Simulation summary

The reaction Ru(tmm)(CO)3 → Ru(tmm)(CO)2* + CO* (Ru(tmm)(CO)3 = tricarbonyl(trimethylenemethane)ruthenium) on bare Cu(110) slab (supercell area of 1.08 nm²) was studied in optB88-vdW//r2SCAN+rVV10 (remark: r2SCAN+rVV10 missed its lab check on barriers; a higher saddle may lie on the way; the adsorbed molecule has a nearly broken bond), where its activation barrier (from the adsorbed state) equals 0.84 eV. The reaction [C6H5N]H* + MoOCl4 → [C6H5N]MoCl4(OH)* at a full inhibitor layer of aniline (bound by aniline → C6H6N* + ½ H2; 2.7 per nm²) on bare W(110) slab (in-plane cell area 1.48 nm², pressure of the gas 10 Pa) was studied in transition-state theory on r2SCAN+rVV10 (remark: not checked against measurements; the product can fall back, so it assumes a further step that takes 1 s; with estimated vibrations), where its log10 of the net rate per site in s⁻¹, ignoring competing reactions (250 °C) equals -8.0, its log10 of the net rate per site in s⁻¹, ignoring competing reactions (400 °C) equals -6.2 and its log10 of the net rate per site in s⁻¹, ignoring competing reactions (550 °C) equals -5.1.